Calculated properties

formula & system & theory & remark & result \\
\hline
Ru(EtCp)(dmpd) adsorbed on Ru(0001) precovered with 5.0 H per nm² & 1.59 nm² cell, dmpd: 2,4-dimethylpentadienyl & rev-vdW-DF2 & the search may have missed a lower arrangement of the layer & Bader charge on the adsorbate (net) 0.03 e; work-function difference between the surface with and without the adsorbate -1.30 eV; highest harmonic wavenumber of the adsorbate 3120 cm⁻¹ \\
La(iPrCp)3 adsorbed on bare Cu(111) & intact molecule, surface coverage 0.67 nm^-2 & r²SCAN+rVV10 & - & Bader charge on the adsorbate (net, positive for electron loss) 0.02 e; ΔΦ_ads -1.16 eV \\
surface-bound Mo[(CH3)3CN]2 on Mo3Si(110) with silicon termination & - & rev-vdW-DF2 & - & Bader charge on the adsorbate (net) -1.16 e; work function change upon adsorption at one adsorbate per 2.03 nm² -0.62 eV; highest harmonic wavenumber of the adsorbate 3016 cm⁻¹ \\
NH adsorbed on Al-terminated Al3Ta(110) & - & rev-vdW-DF2 & - & Bader charge on the adsorbate (net) -1.52 e; work function change upon adsorption at one adsorbate per 1.4 nm² -0.14 eV; highest harmonic wavenumber of the adsorbate 3443 cm⁻¹ \\
CCHC(C)O adsorbed on Mo(321) & - & rev-vdW-DF2 & - & Bader charge on the adsorbate (net) -2.46 e; work function change upon adsorption at one adsorbate per 1.11 nm² 0.05 eV; highest harmonic wavenumber of the adsorbate 2973 cm⁻¹ \\
MoO2Cl2 adsorbed on a free monolayer of WS2 & coverage 0.72 per nm², intact & r²SCAN+rVV10 & - & Bader charge on the adsorbate (net, positive for electron loss) -0.02 e; vacuum energy level shift on adsorption 0.15 eV \\
adsorbed cyclo[CH2CHCHCHCHCHCHCH] on the Al-terminated θ-CuAl2(001) surface & - & rev-vdW-DF2 & - & Bader charge on the adsorbate (net) -1.87 e; work function change upon adsorption at one adsorbate per 1.46 nm² -0.03 eV; highest harmonic wavenumber of the adsorbate 3031 cm⁻¹ \\
AlCl3 on an initially clean (10-10) surface of AlN & intact molecule, surface coverage 1.08 nm^-2 & r²SCAN+rVV10 & at best metastable, as a reacted form is lower in r2SCAN+rVV10 & Bader charge on the adsorbate (net, positive for electron loss) -0.08 e; vacuum energy level shift on adsorption 0.51 eV \\